Relaxed structures from a DFT study of the ligand transfer F* + CCl4 → Cl* + CFCl3, which hands Cl to a top Zr atom (originally bonded to 6 F) on β-ZrF4(-111)

They can include metastable forms and reference structures, such as a clean host or a free molecule. Learned potentials proposed many of the starting structures, and made any amorphous part.

A slab (CCl4F108Zr27), relaxed in r2SCAN+rVV10 with the first 40 atoms held:
140
Lattice="12.5928 0 0 -5.6259 14.2797 0 0 0 27.5" pbc="T T F"
F 6.562 5.092 6
F 6.148 13.282 6.017
F -0.37 8.184 6.238
F 1.135 10.67 6.421
F 6.27 8.835 6.526
F -0.159 4.394 6.559
F 0.443 13.901 6.705
F 3.51 0.959 6.776
F 0.489 1.557 6.794
F 4.364 11.042 6.801
F -3.847 11.376 6.829
F 8.179 2.036 6.931
F 2.119 6.652 6.933
F -2.265 6.295 7.135
F 5.268 2.695 7.272
Zr 12.093 0.12 7.498
Zr 0.02 9.569 7.461
F -1.667 10.677 7.642
F 10.385 1.208 7.726
Zr 5.885 4.556 7.659
F 4.163 5.598 7.713
Zr 5.387 9.849 7.846
Zr 4.942 0.502 7.925
Zr -1.109 5.087 8.024
F 9.955 3.728 8.215
F 3.912 8.376 8.154
F -2.123 13.208 8.306
F -4.617 13.315 8.34
F 6.993 10.913 8.529
F 7.528 3.866 8.616
F 1.436 8.527 8.563
Zr -3.421 11.593 8.655
F 5.202 13.104 8.728
Zr 8.681 2.07 8.759
F 0.542 6.084 8.799
Zr 2.582 6.747 8.757
F -1.248 8.412 8.835
F 6.688 1.378 8.873
F 6.454 6.139 8.859
F 0.396 10.797 9.154
F 6.278 8.592 9.333
F -0.282 3.617 9.368
F -3.408 9.605 9.398
F 8.816 0.098 9.471
F -0.176 0.942 9.478
F 4.404 10.832 9.535
F 0.051 13.42 9.475
F 4.038 1.571 9.563
F 5.006 3.996 9.562
F 2.637 4.793 9.675
F -1.961 6.072 9.757
F 4.333 6.816 10.072
F 8.293 7.263 10.131
F 10.352 2.161 10.173
F -1.763 11.541 10.171
F 2.155 12.143 10.174
F 1.722 2.497 10.367
Zr -2.419 7.992 10.413
Zr 4.08 12.691 10.385
F -4.266 12.054 10.617
Zr 6.249 7.136 10.718
F 7.932 2.63 10.81
Zr 3.611 3.173 10.763
F 1.87 7.255 10.812
Zr 0.135 11.918 10.835
Zr -0.319 2.309 10.954
F -0.487 7.885 11.142
F 5.962 12.769 11.122
F 6.805 5.163 11.231
F 0.818 9.938 11.425
F 5.58 2.83 11.629
F 5.654 8.986 11.6
F -0.859 4.257 11.713
F -2.531 9.356 11.833
F 0.304 0.483 11.875
F -0.518 13.767 11.864
F 3.749 14.074 11.902
F 4.019 11.32 11.992
F 9.22 4.304 12.125
F 3.503 4.63 12.143
F -2.552 6.709 12.13
F 3.447 1.719 12.184
F 3.131 8.932 12.195
F -3.092 13.63 12.338
F 5.05 6.669 12.416
F 7.466 7.394 12.408
F 10.874 1.939 12.512
Zr 7.273 3.611 12.492
Zr 1.073 8.189 12.485
F -0.982 11.385 12.52
F 1.458 12.131 12.482
Zr -5.025 12.77 12.522
F 0.895 2.792 12.642
F 6.298 11.142 13.116
F -3.757 11.174 13.083
F -0.129 6.511 13.172
Zr -1.774 5.153 13.314
Zr 4.739 9.725 13.266
F 8.178 2.006 13.408
F 2.321 6.722 13.407
Zr 4.115 0.066 13.556
F 5.53 4.247 13.648
F -0.711 8.891 13.558
F 5.595 13.561 13.589
F 7.785 5.173 13.843
Zr 9.921 0.721 13.871
F 1.6 9.677 13.93
F 5.239 1.546 14.031
Zr 4.067 5.75 14.035
Zr -2.098 10.393 14.003
F 9.119 8.754 14.112
F 6.466 8.896 14.227
F -4.698 13.266 14.327
F 0.284 13.382 14.332
F 2.915 13.487 14.276
F 10.104 3.698 14.378
F 2.695 4.047 14.397
F -0.11 4.366 14.443
F 4.108 8.158 14.354
F 2.494 1.192 14.483
Zr 7.794 7.231 14.504
F 3.655 10.955 14.493
Zr 1.603 11.779 14.547
F -2.113 12.605 14.451
F 9.8 6.369 14.636
F -0.512 1.565 14.667
Zr 1.124 2.715 14.736
F 5.908 6.441 14.837
F -0.225 10.97 14.955
F 9.665 1.117 15.692
F -2.574 10.372 15.824
F 3.637 5.87 15.864
F 7.903 7.455 16.36
F 1.912 11.972 16.389
F 1.182 2.89 16.607
Cl 4.272 0.093 16.746
Cl 6.917 1.316 16.758
Cl 4.552 2.994 16.889
C 5.276 1.454 17.378
Cl 5.282 1.335 19.136

A slab (CCl4F108Zr27), relaxed in r2SCAN+rVV10 with the first 40 atoms held:
140
Lattice="12.5928 0 0 -5.6259 14.2797 0 0 0 27.5" pbc="T T F"
F 6.562 5.092 6
F 6.148 13.282 6.017
F -0.37 8.184 6.238
F 1.135 10.67 6.421
F 6.27 8.835 6.526
F -0.159 4.394 6.559
F 0.443 13.901 6.705
F 3.51 0.959 6.776
F 0.489 1.557 6.794
F 4.364 11.042 6.801
F -3.847 11.376 6.829
F 8.179 2.036 6.931
F 2.119 6.652 6.933
F -2.265 6.295 7.135
F 5.268 2.695 7.272
Zr 12.093 0.12 7.498
Zr 0.02 9.569 7.461
F -1.667 10.677 7.642
F 10.385 1.208 7.726
Zr 5.885 4.556 7.659
F 4.163 5.598 7.713
Zr 5.387 9.849 7.846
Zr 4.942 0.502 7.925
Zr -1.109 5.087 8.024
F 9.955 3.728 8.215
F 3.912 8.376 8.154
F -2.123 13.208 8.306
F -4.617 13.315 8.34
F 6.993 10.913 8.529
F 7.528 3.866 8.616
F 1.436 8.527 8.563
Zr -3.421 11.593 8.655
F 5.202 13.104 8.728
Zr 8.681 2.07 8.759
F 0.542 6.084 8.799
Zr 2.582 6.747 8.757
F -1.248 8.412 8.835
F 6.688 1.378 8.873
F 6.454 6.139 8.859
F 0.396 10.797 9.154
F 6.279 8.593 9.334
F -0.289 3.624 9.38
F -3.407 9.603 9.397
F 8.81 0.094 9.459
F -0.177 0.954 9.476
F 4.4 10.831 9.536
F 0.057 13.408 9.457
F 4.044 1.566 9.569
F 5.011 3.994 9.567
F 2.639 4.791 9.673
F -1.962 6.069 9.757
F 4.333 6.815 10.073
F 8.295 7.26 10.127
F 10.351 2.155 10.19
F -1.765 11.543 10.172
F 2.15 12.138 10.182
F 1.724 2.498 10.361
Zr -2.419 7.988 10.414
Zr 4.075 12.692 10.378
F -4.274 12.044 10.611
Zr 6.25 7.137 10.719
F 7.929 2.641 10.804
Zr 3.612 3.175 10.762
F 1.869 7.265 10.807
Zr 0.13 11.917 10.831
Zr -0.317 2.313 10.963
F -0.487 7.865 11.148
F 5.958 12.773 11.112
F 6.817 5.165 11.227
F 0.781 9.942 11.436
F 5.583 2.819 11.642
F 5.63 8.987 11.594
F -0.844 4.26 11.734
F -2.525 9.361 11.826
F -0.488 13.791 11.832
F 0.305 0.485 11.868
F 3.738 14.075 11.888
F 4.014 11.335 11.995
F 9.24 4.277 12.144
F 3.51 4.63 12.137
F -2.551 6.698 12.132
F 3.445 1.717 12.189
F 3.11 8.957 12.191
F -3.094 13.623 12.305
F 5.059 6.665 12.42
F 7.466 7.431 12.398
F 10.892 1.944 12.544
Zr 7.276 3.617 12.494
Zr 1.069 8.186 12.489
F -1.004 11.433 12.531
F 1.443 12.129 12.49
Zr -5.033 12.772 12.511
F 0.928 2.788 12.641
F 6.297 11.145 13.107
F -3.756 11.186 13.083
F -0.13 6.522 13.206
Zr -1.769 5.153 13.334
Zr 4.73 9.737 13.259
F 8.18 1.989 13.385
F 2.331 6.721 13.376
Zr 4.115 0.052 13.512
F 5.547 4.249 13.642
F -0.723 8.905 13.555
F 5.59 13.565 13.571
F 7.79 5.224 13.795
Zr 9.897 0.707 13.863
F 1.586 9.674 13.942
Zr 4.07 5.751 14.043
Zr -2.105 10.404 14.007
F 5.183 1.524 14.115
F 9.117 8.767 14.106
F 6.459 8.907 14.227
F 4.106 8.175 14.336
F -4.703 13.28 14.309
F 0.262 13.383 14.347
F 2.891 13.484 14.261
F 10.09 3.725 14.423
F 2.755 4.036 14.402
F -0.096 4.345 14.438
F 2.538 1.162 14.532
Zr 7.786 7.25 14.502
F 3.637 10.962 14.497
Zr 1.591 11.775 14.547
F -2.124 12.654 14.476
F 9.797 6.384 14.641
F -0.448 1.561 14.693
Zr 1.166 2.704 14.736
F 5.901 6.441 14.855
F -0.24 10.974 14.96
F 9.729 1.068 15.691
F 3.539 5.987 15.829
F -2.594 10.389 15.821
Cl 7.518 3.443 16.292
F 7.904 7.472 16.357
F 1.875 12.031 16.388
F 1.296 2.943 16.598
Cl 4.706 3.147 16.958
Cl 6.489 0.855 17.083
C 6.349 2.597 17.343
Cl 6.714 2.983 19.025

A slab (CCl4F108Zr27), relaxed in r2SCAN+rVV10 with the first 40 atoms held:
140
Lattice="12.5928 0 0 -5.6259 14.2797 0 0 0 27.5" pbc="T T F"
F 6.562 5.092 6
F 6.148 13.282 6.017
F -0.37 8.184 6.238
F 1.135 10.67 6.421
F 6.27 8.835 6.526
F -0.159 4.394 6.559
F 0.443 13.901 6.705
F 3.51 0.959 6.776
F 0.489 1.557 6.794
F 4.364 11.042 6.801
F -3.847 11.376 6.829
F 8.179 2.036 6.931
F 2.119 6.652 6.933
F -2.265 6.295 7.135
F 5.268 2.695 7.272
Zr 12.093 0.12 7.498
Zr 0.02 9.569 7.461
F -1.667 10.677 7.642
F 10.385 1.208 7.726
Zr 5.885 4.556 7.659
F 4.163 5.598 7.713
Zr 5.387 9.849 7.846
Zr 4.942 0.502 7.925
Zr -1.109 5.087 8.024
F 9.955 3.728 8.215
F 3.912 8.376 8.154
F -2.123 13.208 8.306
F -4.617 13.315 8.34
F 6.993 10.913 8.529
F 7.528 3.866 8.616
F 1.436 8.527 8.563
Zr -3.421 11.593 8.655
F 5.202 13.104 8.728
Zr 8.681 2.07 8.759
F 0.542 6.084 8.799
Zr 2.582 6.747 8.757
F -1.248 8.412 8.835
F 6.688 1.378 8.873
F 6.454 6.139 8.859
F 0.396 10.797 9.154
F 6.276 8.592 9.335
F -0.281 3.623 9.374
F -3.404 9.604 9.4
F 8.81 0.096 9.461
F -0.17 0.953 9.473
F 4.399 10.833 9.533
F 0.054 13.417 9.465
F 4.044 1.56 9.575
F 5.015 3.985 9.571
F 2.647 4.791 9.682
F -1.962 6.075 9.757
F 4.333 6.816 10.072
F 8.294 7.268 10.137
F 10.354 2.159 10.17
F -1.761 11.546 10.171
F 2.149 12.141 10.178
F 1.729 2.497 10.371
Zr -2.415 7.994 10.417
Zr 4.076 12.694 10.384
F -4.269 12.04 10.616
Zr 6.248 7.138 10.721
F 7.939 2.642 10.807
Zr 3.618 3.166 10.769
F 1.873 7.261 10.807
Zr 0.135 11.922 10.832
Zr -0.32 2.31 10.957
F -0.48 7.881 11.143
F 5.962 12.763 11.106
F 6.802 5.164 11.227
F 0.798 9.949 11.437
F 5.647 8.983 11.602
F 5.59 2.81 11.659
F -0.847 4.261 11.723
F -2.519 9.374 11.83
F 0.302 0.482 11.863
F -0.491 13.796 11.851
F 3.739 14.074 11.893
F 4.018 11.326 11.99
F 9.231 4.316 12.128
F -2.539 6.718 12.133
F 3.452 1.712 12.202
F 3.505 4.614 12.154
F 3.125 8.943 12.189
F -3.1 13.615 12.316
F 5.048 6.66 12.421
F 7.463 7.394 12.409
F 10.865 1.944 12.507
Zr 7.29 3.624 12.49
Zr 1.082 8.191 12.486
F -1.001 11.433 12.528
F 1.448 12.144 12.488
Zr 7.552 12.769 12.518
F 0.907 2.781 12.643
F 6.297 11.141 13.114
F -3.761 11.183 13.104
F -0.118 6.521 13.191
Zr -1.758 5.161 13.325
Zr 4.737 9.731 13.267
F 8.171 2.01 13.406
F 2.335 6.717 13.388
Zr 4.101 0.036 13.531
F -0.713 8.899 13.548
F 5.594 13.564 13.549
F 5.544 4.232 13.663
F 7.787 5.184 13.844
Zr 9.925 0.724 13.882
F 1.595 9.676 13.932
Zr 4.068 5.733 14.041
Zr -2.097 10.389 13.993
F 9.111 8.761 14.095
F 5.088 1.514 14.235
F 6.465 8.898 14.227
F -4.712 13.29 14.311
F 2.913 13.494 14.28
F 10.11 3.712 14.383
F 2.725 4.008 14.419
F -0.092 4.354 14.438
F 4.106 8.179 14.35
F 0.266 13.396 14.359
F 2.481 1.14 14.525
Zr 7.789 7.24 14.508
F 3.636 10.965 14.479
Zr 1.599 11.786 14.548
F -2.13 12.631 14.491
F -0.52 1.565 14.645
F 9.801 6.38 14.635
Zr 1.135 2.687 14.735
F 5.9 6.44 14.845
F -0.228 10.981 14.939
F 9.663 1.157 15.683
F 3.582 5.928 15.842
F -2.508 10.296 15.831
F 7.906 7.479 16.361
F 1.921 11.965 16.388
F 1.174 2.879 16.608
Cl 5.255 12.351 16.633
Cl -4.576 11.683 17.166
Cl 0.125 0.12 17.554
C 6.662 12.684 17.68
Cl 6.23 12.31 19.353

A slab (CCl4F108Zr27), relaxed in r2SCAN+rVV10 with the first 40 atoms held:
140
Lattice="12.5928 0 0 -5.6259 14.2797 0 0 0 27.5" pbc="T T F"
F 6.562 5.092 6
F 6.148 13.282 6.017
F -0.37 8.184 6.238
F 1.135 10.67 6.421
F 6.27 8.835 6.526
F -0.159 4.394 6.559
F 0.443 13.901 6.705
F 3.51 0.959 6.776
F 0.489 1.557 6.794
F 4.364 11.042 6.801
F -3.847 11.376 6.829
F 8.179 2.036 6.931
F 2.119 6.652 6.933
F -2.265 6.295 7.135
F 5.268 2.695 7.272
Zr 12.093 0.12 7.498
Zr 0.02 9.569 7.461
F -1.667 10.677 7.642
F 10.385 1.208 7.726
Zr 5.885 4.556 7.659
F 4.163 5.598 7.713
Zr 5.387 9.849 7.846
Zr 4.942 0.502 7.925
Zr -1.109 5.087 8.024
F 9.955 3.728 8.215
F 3.912 8.376 8.154
F -2.123 13.208 8.306
F -4.617 13.315 8.34
F 6.993 10.913 8.529
F 7.528 3.866 8.616
F 1.436 8.527 8.563
Zr -3.421 11.593 8.655
F 5.202 13.104 8.728
Zr 8.681 2.07 8.759
F 0.542 6.084 8.799
Zr 2.582 6.747 8.757
F -1.248 8.412 8.835
F 6.688 1.378 8.873
F 6.454 6.139 8.859
F 0.396 10.797 9.154
F 6.278 8.591 9.333
F -0.282 3.617 9.368
F -3.408 9.605 9.399
F 8.816 0.098 9.471
F -0.176 0.942 9.478
F 4.404 10.832 9.535
F 0.052 13.42 9.475
F 4.038 1.571 9.563
F 5.006 3.996 9.562
F 2.638 4.793 9.675
F -1.961 6.072 9.757
F 4.333 6.816 10.072
F 8.293 7.264 10.131
F 10.352 2.162 10.173
F -1.762 11.541 10.171
F 2.155 12.143 10.173
F 1.722 2.498 10.367
Zr -2.419 7.992 10.413
Zr 4.08 12.691 10.385
F -4.266 12.054 10.617
Zr 6.249 7.136 10.718
F 7.932 2.63 10.81
Zr 3.611 3.173 10.763
F 1.87 7.255 10.812
Zr 0.135 11.918 10.835
Zr -0.319 2.309 10.954
F -0.486 7.884 11.142
F 5.962 12.769 11.122
F 6.805 5.163 11.231
F 0.817 9.938 11.425
F 5.581 2.83 11.63
F 5.654 8.986 11.6
F -0.859 4.257 11.713
F -2.531 9.356 11.833
F 0.304 0.483 11.875
F -0.518 13.767 11.864
F 3.749 14.074 11.902
F 4.019 11.32 11.992
F 9.22 4.305 12.125
F 3.503 4.63 12.144
F -2.552 6.709 12.13
F 3.447 1.719 12.184
F 3.131 8.932 12.195
F -3.092 13.63 12.337
F 5.05 6.67 12.416
F 7.466 7.394 12.408
F 10.874 1.939 12.512
Zr 7.274 3.611 12.492
Zr 1.073 8.189 12.485
F -0.981 11.385 12.52
F 1.458 12.131 12.482
Zr -5.025 12.77 12.522
F 0.895 2.792 12.642
F 6.298 11.142 13.116
F -3.757 11.174 13.083
F -0.129 6.511 13.172
Zr -1.774 5.153 13.314
Zr 4.739 9.725 13.266
F 8.178 2.005 13.408
F 2.321 6.723 13.407
Zr 4.115 0.066 13.556
F 5.53 4.247 13.648
F -0.711 8.891 13.558
F 5.595 13.561 13.589
F 7.785 5.174 13.843
Zr 9.921 0.721 13.872
F 1.6 9.677 13.93
F 5.238 1.547 14.032
Zr 4.067 5.75 14.035
Zr -2.098 10.393 14.003
F 9.119 8.754 14.112
F 6.466 8.897 14.227
F -4.698 13.267 14.327
F 0.284 13.382 14.332
F 2.915 13.488 14.276
F 10.104 3.697 14.378
F 2.696 4.046 14.398
F -0.11 4.366 14.444
F 4.108 8.159 14.354
F 2.494 1.191 14.483
Zr 7.794 7.231 14.504
F 3.655 10.955 14.493
Zr 1.604 11.779 14.546
F -2.113 12.606 14.451
F 9.8 6.369 14.636
F -0.513 1.565 14.666
Zr 1.124 2.715 14.736
F 5.907 6.441 14.837
F -0.225 10.97 14.955
F 9.664 1.117 15.692
F -2.574 10.372 15.823
F 3.636 5.871 15.864
F 7.903 7.455 16.361
F 1.911 11.973 16.388
F 1.182 2.89 16.607
Cl 4.272 0.092 16.747
Cl 6.917 1.314 16.761
Cl 4.551 2.992 16.894
C 5.275 1.452 17.38
Cl 5.28 1.33 19.138

A slab (CCl4F108Zr27), relaxed in r2SCAN+rVV10 with the first 40 atoms held:
140
Lattice="12.5928 0 0 -5.6259 14.2797 0 0 0 27.5" pbc="T T F"
F 6.562 5.092 6
F 6.148 13.282 6.017
F -0.37 8.184 6.238
F 1.135 10.67 6.421
F 6.27 8.835 6.526
F -0.159 4.394 6.559
F 0.443 13.901 6.705
F 3.51 0.959 6.776
F 0.489 1.557 6.794
F 4.364 11.042 6.801
F -3.847 11.376 6.829
F 8.179 2.036 6.931
F 2.119 6.652 6.933
F -2.265 6.295 7.135
F 5.268 2.695 7.272
Zr 12.093 0.12 7.498
Zr 0.02 9.569 7.461
F -1.667 10.677 7.642
F 10.385 1.208 7.726
Zr 5.885 4.556 7.659
F 4.163 5.598 7.713
Zr 5.387 9.849 7.846
Zr 4.942 0.502 7.925
Zr -1.109 5.087 8.024
F 9.955 3.728 8.215
F 3.912 8.376 8.154
F -2.123 13.208 8.306
F -4.617 13.315 8.34
F 6.993 10.913 8.529
F 7.528 3.866 8.616
F 1.436 8.527 8.563
Zr -3.421 11.593 8.655
F 5.202 13.104 8.728
Zr 8.681 2.07 8.759
F 0.542 6.084 8.799
Zr 2.582 6.747 8.757
F -1.248 8.412 8.835
F 6.688 1.378 8.873
F 6.454 6.139 8.859
F 0.396 10.797 9.154
F 6.279 8.593 9.334
F -0.289 3.624 9.38
F -3.407 9.603 9.397
F 8.81 0.093 9.459
F -0.177 0.954 9.476
F 4.4 10.831 9.535
F 0.057 13.408 9.457
F 4.043 1.566 9.569
F 5.011 3.994 9.566
F 2.639 4.791 9.672
F -1.962 6.069 9.757
F 4.333 6.815 10.073
F 8.295 7.26 10.126
F 10.351 2.155 10.191
F -1.766 11.543 10.172
F 2.149 12.138 10.182
F 1.724 2.498 10.361
Zr -2.419 7.988 10.414
Zr 4.075 12.692 10.377
F -4.274 12.044 10.611
Zr 6.25 7.138 10.719
F 7.929 2.641 10.804
Zr 3.612 3.175 10.762
F 1.869 7.266 10.807
Zr 0.13 11.917 10.832
Zr -0.317 2.313 10.964
F -0.487 7.864 11.148
F 5.957 12.775 11.113
F 6.817 5.165 11.226
F 0.781 9.941 11.436
F 5.583 2.819 11.642
F 5.63 8.988 11.593
F -0.844 4.259 11.735
F -2.526 9.361 11.826
F -0.488 13.791 11.832
F 0.306 0.486 11.868
F 3.735 14.074 11.888
F 4.014 11.335 11.995
F 9.241 4.276 12.145
F 3.511 4.631 12.136
F -2.551 6.698 12.132
F 3.445 1.717 12.189
F 3.11 8.958 12.191
F -3.094 13.623 12.305
F 5.06 6.665 12.42
F 7.466 7.432 12.397
F 10.892 1.943 12.546
Zr 7.276 3.618 12.494
Zr 1.068 8.186 12.489
F -1.005 11.433 12.531
F 1.443 12.128 12.491
Zr -5.033 12.773 12.511
F 0.929 2.789 12.642
F 6.296 11.145 13.107
F -3.757 11.186 13.083
F -0.13 6.523 13.206
Zr -1.769 5.153 13.335
Zr 4.73 9.737 13.258
F 8.178 1.989 13.385
F 2.331 6.721 13.375
Zr 4.114 0.052 13.512
F 5.547 4.249 13.641
F -0.724 8.905 13.555
F 5.59 13.566 13.571
F 7.79 5.225 13.794
Zr 9.894 0.705 13.862
F 1.585 9.673 13.942
Zr 4.07 5.751 14.043
Zr -2.106 10.404 14.007
F 5.185 1.523 14.113
F 9.116 8.767 14.106
F 6.459 8.908 14.227
F 4.106 8.175 14.336
F -4.702 13.28 14.308
F 0.261 13.382 14.349
F 2.889 13.483 14.262
F 10.09 3.726 14.424
F 2.758 4.037 14.4
F -0.095 4.346 14.438
F 2.539 1.162 14.533
Zr 7.785 7.25 14.502
F 3.636 10.961 14.496
Zr 1.589 11.774 14.548
F -2.124 12.654 14.476
F 9.797 6.384 14.642
F -0.443 1.562 14.696
Zr 1.168 2.705 14.737
F 5.901 6.441 14.855
F -0.242 10.973 14.961
F 9.731 1.068 15.69
F 3.538 5.989 15.829
F -2.596 10.39 15.821
Cl 7.521 3.446 16.293
F 7.904 7.472 16.357
F 1.876 12.029 16.389
F 1.301 2.947 16.599
Cl 4.708 3.152 16.956
Cl 6.49 0.859 17.087
C 6.351 2.601 17.345
Cl 6.714 2.99 19.026

A slab (CCl4F108Zr27), relaxed in r2SCAN+rVV10 with the first 40 atoms held:
140
Lattice="12.5928 0 0 -5.6259 14.2797 0 0 0 27.5" pbc="T T F"
F 6.562 5.092 6
F 6.148 13.282 6.017
F -0.37 8.184 6.238
F 1.135 10.67 6.421
F 6.27 8.835 6.526
F -0.159 4.394 6.559
F 0.443 13.901 6.705
F 3.51 0.959 6.776
F 0.489 1.557 6.794
F 4.364 11.042 6.801
F -3.847 11.376 6.829
F 8.179 2.036 6.931
F 2.119 6.652 6.933
F -2.265 6.295 7.135
F 5.268 2.695 7.272
Zr 12.093 0.12 7.498
Zr 0.02 9.569 7.461
F -1.667 10.677 7.642
F 10.385 1.208 7.726
Zr 5.885 4.556 7.659
F 4.163 5.598 7.713
Zr 5.387 9.849 7.846
Zr 4.942 0.502 7.925
Zr -1.109 5.087 8.024
F 9.955 3.728 8.215
F 3.912 8.376 8.154
F -2.123 13.208 8.306
F -4.617 13.315 8.34
F 6.993 10.913 8.529
F 7.528 3.866 8.616
F 1.436 8.527 8.563
Zr -3.421 11.593 8.655
F 5.202 13.104 8.728
Zr 8.681 2.07 8.759
F 0.542 6.084 8.799
Zr 2.582 6.747 8.757
F -1.248 8.412 8.835
F 6.688 1.378 8.873
F 6.454 6.139 8.859
F 0.396 10.797 9.154
F 6.276 8.592 9.335
F -0.281 3.623 9.374
F -3.404 9.604 9.401
F 8.81 0.096 9.461
F -0.17 0.953 9.473
F 4.399 10.833 9.533
F 0.054 13.416 9.465
F 4.043 1.559 9.575
F 5.015 3.985 9.571
F 2.647 4.791 9.682
F -1.962 6.075 9.757
F 4.333 6.816 10.072
F 8.294 7.268 10.138
F 10.354 2.159 10.169
F -1.761 11.546 10.171
F 2.149 12.14 10.178
F 1.729 2.498 10.372
Zr -2.415 7.994 10.417
Zr 4.076 12.694 10.384
F -4.269 12.04 10.616
Zr 6.248 7.138 10.721
F 7.939 2.642 10.806
Zr 3.618 3.166 10.769
F 1.873 7.261 10.807
Zr 0.135 11.922 10.832
Zr -0.321 2.31 10.957
F -0.48 7.88 11.144
F 5.962 12.763 11.106
F 6.802 5.163 11.227
F 0.796 9.949 11.437
F 5.647 8.982 11.602
F 5.59 2.809 11.66
F -0.847 4.262 11.723
F -2.518 9.374 11.831
F 0.301 0.482 11.863
F -0.491 13.797 11.851
F 3.739 14.074 11.894
F 4.018 11.326 11.99
F 9.231 4.316 12.127
F -2.539 6.718 12.133
F 3.452 1.712 12.201
F 3.505 4.613 12.154
F 3.124 8.943 12.189
F -3.1 13.615 12.316
F 5.048 6.659 12.42
F 7.463 7.394 12.409
F 10.864 1.945 12.506
Zr 7.29 3.624 12.49
Zr 1.082 8.19 12.486
F -1.001 11.434 12.528
F 1.448 12.144 12.488
Zr 7.552 12.769 12.518
F 0.906 2.781 12.644
F 6.297 11.141 13.114
F -3.761 11.184 13.104
F -0.118 6.521 13.192
Zr -1.758 5.161 13.325
Zr 4.737 9.731 13.267
F 8.171 2.01 13.406
F 2.336 6.717 13.388
Zr 4.101 0.036 13.531
F -0.713 8.899 13.548
F 5.594 13.563 13.55
F 5.544 4.231 13.662
F 7.787 5.184 13.844
Zr 9.926 0.725 13.883
F 1.595 9.676 13.932
Zr 4.068 5.732 14.04
Zr -2.096 10.389 13.993
F 9.112 8.76 14.095
F 5.086 1.514 14.236
F 6.465 8.899 14.227
F 4.106 8.179 14.349
F -4.712 13.292 14.31
F 2.914 13.493 14.28
F 10.109 3.711 14.383
F 2.725 4.007 14.419
F -0.093 4.353 14.439
F 0.266 13.396 14.359
F 2.48 1.14 14.525
Zr 7.788 7.24 14.508
F 3.637 10.965 14.481
Zr 1.599 11.786 14.548
F -2.129 12.631 14.491
F -0.522 1.565 14.644
F 9.801 6.38 14.635
Zr 1.134 2.686 14.735
F 5.9 6.439 14.845
F -0.228 10.981 14.939
F 9.661 1.159 15.683
F 3.581 5.928 15.841
F -2.511 10.299 15.83
F 7.905 7.479 16.361
F 1.92 11.968 16.388
F 1.173 2.88 16.608
Cl 5.255 12.366 16.654
Cl -4.572 11.693 17.162
Cl 0.139 0.133 17.553
C 6.673 12.699 17.685
Cl 6.255 12.329 19.364

A slab (ClF107Zr27), relaxed in r2SCAN+rVV10 with the first 40 atoms held:
135
Lattice="12.5928 0 0 -5.6259 14.2797 0 0 0 27.5" pbc="T T F"
F 6.562 5.092 6
F 6.148 13.282 6.017
F -0.37 8.184 6.238
F 1.135 10.67 6.421
F 6.27 8.835 6.526
F -0.159 4.394 6.559
F 0.443 13.901 6.705
F 3.51 0.959 6.776
F 0.489 1.557 6.794
F 4.364 11.042 6.801
F -3.847 11.376 6.829
F 8.179 2.036 6.931
F 2.119 6.652 6.933
F -2.265 6.295 7.135
F 5.268 2.695 7.272
Zr 12.093 0.12 7.498
Zr 0.02 9.569 7.461
F -1.667 10.677 7.642
F 10.385 1.208 7.726
Zr 5.885 4.556 7.659
F 4.163 5.598 7.713
Zr 5.387 9.849 7.846
Zr 4.942 0.502 7.925
Zr -1.109 5.087 8.024
F 9.955 3.728 8.215
F 3.912 8.376 8.154
F -2.123 13.208 8.306
F -4.617 13.315 8.34
F 6.993 10.913 8.529
F 7.528 3.866 8.616
F 1.436 8.527 8.563
Zr -3.421 11.593 8.655
F 5.202 13.104 8.728
Zr 8.681 2.07 8.759
F 0.542 6.084 8.799
Zr 2.582 6.747 8.757
F -1.248 8.412 8.835
F 6.688 1.378 8.873
F 6.454 6.139 8.859
F 0.396 10.797 9.154
F 6.265 8.569 9.313
F -0.112 1.025 9.423
F -0.296 3.629 9.375
F -3.407 9.595 9.387
F 8.794 0.07 9.481
F 4.001 1.609 9.52
F 0.044 13.432 9.488
F 5.056 4.005 9.57
F 2.663 4.786 9.638
F 4.359 10.834 9.563
F -1.935 6.1 9.762
F 10.36 2.126 10.142
F 4.334 6.818 10.085
F 8.298 7.255 10.117
F -1.801 11.537 10.122
F 2.111 12.173 10.344
Zr -2.422 8.008 10.417
Zr 4.052 12.691 10.394
F 1.71 2.604 10.475
F -4.413 11.819 10.633
Zr 3.639 3.215 10.735
Zr 6.267 7.121 10.724
F 7.926 2.612 10.785
F 1.841 7.223 10.793
Zr 0.078 11.94 10.866
Zr -0.316 2.319 10.986
F -0.482 8.084 11.14
F 5.93 12.628 11.104
F 6.79 5.146 11.231
F 0.975 10.027 11.536
F 5.772 9.015 11.573
F 0.213 0.391 11.737
F 5.578 2.79 11.666
F -0.808 4.26 11.694
F -3.154 13.453 11.827
F -2.656 9.318 11.896
F -0.727 13.645 11.864
F 3.901 14.06 11.922
F 9.233 4.31 12.032
F 3.409 1.688 12.096
F 3.583 4.662 12.091
F -2.514 6.726 12.105
F 3.238 8.846 12.128
F 3.919 11.315 12.122
F 5.083 6.697 12.443
F 7.512 7.382 12.407
F -1.067 11.21 12.39
Zr 7.543 12.714 12.418
F 10.815 1.986 12.461
Zr 7.316 3.591 12.483
Zr 1.118 8.164 12.469
F 1.259 12.338 12.679
F 0.805 2.588 12.811
F -0.093 6.537 13.058
F 6.311 11.136 13.118
Zr 4.795 9.628 13.238
F -3.795 11.248 13.247
Zr -1.79 5.129 13.284
Zr 3.556 0.052 13.399
F 8.201 1.972 13.363
F 2.365 6.732 13.393
F -0.611 8.906 13.611
F 5.577 4.168 13.682
F 5.827 13.575 13.653
F 7.822 5.173 13.794
Zr 10.054 0.759 13.925
F -4.182 13.797 13.929
F 1.814 9.568 13.972
Zr -2.039 10.358 14.001
Zr 4.072 5.692 14.069
F 5.236 0.49 14.189
F -3.458 8.81 14.232
F 6.513 8.875 14.213
F 3.09 13.361 14.218
F 9.968 3.729 14.336
F 2.733 4.112 14.33
F -0.228 4.371 14.324
F -1.99 12.535 14.326
F 4.151 8.152 14.381
F 2.792 1.594 14.499
Zr 7.823 7.208 14.513
Zr 1.945 11.623 14.474
F 9.826 6.4 14.602
F 11.783 1.701 14.685
F 3.893 10.839 14.658
F 0.006 11.159 14.7
F 5.955 6.404 14.833
Zr 1.062 2.747 15.014
F 9.448 1.094 15.661
F 3.668 5.926 15.879
F -2.191 10.339 15.869
F 1.9 12.077 16.284
F 1.129 4.029 16.385
F 7.922 7.416 16.369
Cl 1.097 1.11 16.75
